V (Pmma) was studied in r²SCAN, where its absorption of a small sphere in water (400 to 700 nm) equals 10 μm²/μm³ and its absorption of a small sphere in water (700 to 1350 nm) equals 4.7 μm²/μm³.